DFT results

Formula & Symmetry & Case & Functional & Remark & Formation energy [eV] \\
\hline
Hf3TiN4 & Pm-3m & neutral N vacancy (next to 4 Hf and 2 Ti), 32-atom cell, from the pure elements & r2SCAN meta-GGA & - & 3.5 \\
SnZnAg6 & Pmm2 & neutral Sn-on-Zn antisite (Sn_Zn), 32-atom cell, μi = μi(pure element) & GGA-PBEsol & - & -0.2 \\
YSi2TaO8 & I-4m2 & neutral H at an interstitial site (H_i), 36-atom cell, μi = μi(pure element) & WC & doubtful: it includes the strain energy of another functional's geometry & 1.3 \\
Ir3V & I4/mmm & neutral vacancy on the Ir sublattice (v_Ir) (site 1 of 2), 32-atom supercell, Ir-rich conditions & GGA-PBEsol & - & 3.2 \\